Compound  Symmetry  Method  DOS near EF (about ±0.2 eV) [states/eV per atom]
Pd1 Ti5  Cmmm, orthorhombic  HSE  0.874